First-principles data

PbSnSSe (space group P4/mmm) by LAK (remark: doubtful: it includes the strain energy of another functional's geometry) -> formation energy -0.5 eV atom⁻¹